DFT results

the magnesium niobium oxide Mg2Nb2O7 in C2/m, #12 was studied in HISS+SOC, where its cell volume per atom equals 13.3 Å3/atom.

Within MACE-MPA-0 (machine-learned potential), intermetallic TaNb2Bi3 in I4_1md, #109 (remark: without LO-TO splitting) is found to have a highest phonon wavenumber at q = 0 (without LO–TO splitting) of 182 cm-1.

the vanadium aluminum carbide VAlC2 in P3m1, #156 was studied in r2SCAN, where its (ρλ)_ab equals 19.75 10⁻¹⁶ Ω m² and its ρλ along the c-axis equals 20.95 10⁻¹⁶ Ω m².

Y2Cl3I3 in P-6 was studied in DD-RSH-CAM, where its calculated E_gap equals 4.10 eV.

TiPtZn in Cmcm was studied in HSE06, where its θ_D^el equals 295.6 K.

InSiP in R3m, #160 was studied in PET-MAD-S 1.6 (machine-learned potential), where its lowest Γ-point phonon frequency excluding acoustic modes (imaginary reported as negative) equals 49.62 cm-1, its mean κ_lat (T = 300 K) equals 34.31 W/m·K, its phonon thermal conductivity κ_ph in the plane normal to c at 300 K equals 38.40 W/m·K, its c-axis κ_lat at 300 K equals 26.13 W/m·K and its isotropic average of the lattice thermal conductivity tensor at 300 K in the absence of isotopic disorder equals 34.81 W/m·K.

Within HSE06, TiMo3Si2 in Fmm2 is found to have an E_f of -0.45 eV atom⁻¹.

Within PBEsol, intermetallic CrCuAl in P4/nmm, #129 is found to have a cell volume per atom of 12.2 Å3/atom.

Within PBEsol, intermetallic SrAg2Al3 in P6/mmm, #191 is found to have a cell volume per atom of 19.8 Å3/atom.

the titanium zinc nitride Ti2ZnN in Cmcm, #63 was studied in HISS, where its cell volume per atom equals 12.4 Å3/atom.

Within PET-OMat-S (machine-learned potential), B4P3Sb in P3m1, #156 (remark: without LO-TO splitting) is found to have a highest phonon wavenumber at q = 0 (without LO–TO splitting) of 757 cm-1.

Within r²SCAN+D3(BJ), Hg3Sb2I2 in P-1 (remark: without LO-TO splitting) is found to have a highest phonon wavenumber at q = 0 (without LO–TO splitting) of 180 cm-1.

the rubidium hafnium chloride Rb2HfCl6 in R-3, #148 was studied in DSH, where its calculated E_gap equals 7.40 eV.

Within HSE06, Ra2LaRuO6 in Fm-3m (remark: not the ground state; without LO-TO splitting) is found to have a highest phonon wavenumber at q = 0 (without LO–TO splitting) of 759 cm-1.

intermetallic Sc3Pb2 in R-3m, #166 was studied in r²SCAN+rVV10, where its calculated E_gap equals 0.00 eV.

Within HSE06, intermetallic ScRhPt2 in P4/mmm, #123 is found to have a near-Fermi-level density of states (DOS, window half-width ≈ 0.2 eV) of 0.621 states/eV per atom and a mean Fermi speed of 5.289 10⁵ m/s.